According to r2SCAN meta-GGA, Ac2MnN4 (P21/m) has an average volume of manganese atoms by Bader partitioning of 7.6 Å³, an average volume of actinium atoms by Bader partitioning of 22.6 Å³ and an average volume of nitrogen atoms by Bader partitioning of 16.1 Å³.

According to r²SCAN+rVV10, Ti2AsSe6 (C2/m) has an average volume of titanium atoms by Bader partitioning of 9.5 Å³, an average volume of arsenic atoms by Bader partitioning of 15.6 Å³ and an average volume of selenium atoms by Bader partitioning of 28.8 Å³.

At the r²SCAN+rVV10 level, CsK₂Sb (Fm-3m, cubic) shows an average volume of cesium atoms by Bader partitioning of 40.2 Å³, an average volume of potassium atoms by Bader partitioning of 23.3 Å³ and an average volume of antimony atoms by Bader partitioning of 69.3 Å³.

At the r2SCAN meta-GGA level, NiRu₃P₂ (Pmc2₁, orthorhombic) shows an average volume of nickel atoms by Bader partitioning of 10.5 Å³, an average volume of ruthenium atoms by Bader partitioning of 13.6 Å³ and an average volume of phosphorus atoms by Bader partitioning of 12.1 Å³.

According to r2SCAN meta-GGA, Cu2ZrTeSe2 (C2/m) has an average volume of copper atoms by Bader partitioning of 14.5 Å³, an average volume of zirconium atoms by Bader partitioning of 14.2 Å³, an average volume of tellurium atoms by Bader partitioning of 33.1 Å³ and an average volume of selenium atoms by Bader partitioning of 32.4 Å³.

At the r2SCAN meta-GGA level, EuNb₈O₁₄ (Pbam, orthorhombic) shows an average volume of europium atoms by Bader partitioning of 18.0 Å³, an average volume of niobium atoms by Bader partitioning of 11.1 Å³ and an average volume of oxygen atoms by Bader partitioning of 12.5 Å³.

According to r2SCAN meta-GGA, Ba₂In₂O₅ (Ima2, orthorhombic) has an average volume of barium atoms by Bader partitioning of 23.7 Å³, an average volume of indium atoms by Bader partitioning of 14.2 Å³ and an average volume of oxygen atoms by Bader partitioning of 15.5 Å³.

According to r²SCAN+rVV10, alfredopetrovite (Al₂(SeO₃)₃·6H₂O) has an average volume of aluminum atoms by Bader partitioning of 3.2 Å³, an average volume of hydrogen atoms by Bader partitioning of 1.4 Å³, an average volume of selenium atoms by Bader partitioning of 16.9 Å³ and an average volume of oxygen atoms by Bader partitioning of 15.7 Å³.

At the r2SCAN meta-GGA level, ZrCuGeSb (P4/nmm, tetragonal) shows an average volume of zirconium atoms by Bader partitioning of 15.0 Å³, an average volume of copper atoms by Bader partitioning of 13.8 Å³, an average volume of germanium atoms by Bader partitioning of 20.7 Å³ and an average volume of antimony atoms by Bader partitioning of 25.6 Å³.

According to r2SCAN meta-GGA, ScGa₂Ge (P4/mmm, tetragonal) has an average volume of scandium atoms by Bader partitioning of 11.2 Å³, an average volume of gallium atoms by Bader partitioning of 18.4 Å³ and an average volume of germanium atoms by Bader partitioning of 21.4 Å³.

At the r2SCAN meta-GGA level, SrAu₄Zn₂ (I4/mmm, tetragonal) shows an average volume of strontium atoms by Bader partitioning of 16.5 Å³, an average volume of gold atoms by Bader partitioning of 22.5 Å³ and an average volume of zinc atoms by Bader partitioning of 13.5 Å³.

According to r2SCAN meta-GGA, V₂Pd₉Te (P4/mmm, tetragonal) has an average volume of vanadium atoms by Bader partitioning of 10.2 Å³, an average volume of palladium atoms by Bader partitioning of 16.0 Å³ and an average volume of tellurium atoms by Bader partitioning of 19.5 Å³.

At the r2SCAN meta-GGA level, Ca₃Au₂ (P4/mbm, tetragonal) shows an average volume of calcium atoms by Bader partitioning of 17.1 Å³ and an average volume of gold atoms by Bader partitioning of 40.9 Å³.

At the r²SCAN+U level, Ag₃FeV₂O₈ (C2/c, monoclinic) shows an average volume of silver atoms by Bader partitioning of 18.3 Å³, an average volume of iron atoms by Bader partitioning of 7.5 Å³, an average volume of vanadium atoms by Bader partitioning of 7.2 Å³ and an average volume of oxygen atoms by Bader partitioning of 12.9 Å³.

According to r2SCAN meta-GGA, SrGeRuO5 (C2/c) has an average volume of strontium atoms by Bader partitioning of 16.2 Å³, an average volume of germanium atoms by Bader partitioning of 7.9 Å³, an average volume of ruthenium atoms by Bader partitioning of 10.9 Å³ and an average volume of oxygen atoms by Bader partitioning of 13.6 Å³.

According to r2SCAN meta-GGA, K3Ta(O2)4 (I-42m) has an average volume of potassium atoms by Bader partitioning of 19.0 Å³, an average volume of tantalum atoms by Bader partitioning of 8.9 Å³ and an average volume of oxygen atoms by Bader partitioning of 14.3 Å³.